{"compound": "2H-AlN", "method": "r2SCAN+rVV10", "density [g cm⁻³]": 3.29, "energy relative to the most stable decomposition products [meV/atom]": -1665, "cohesive energy per atom [eV/atom]": 5.96, "experiment": "density = 3.3 g/cm³ (wurtzite, 298 K), cohesive energy = 5.76 eV per atom (heats of formation)"}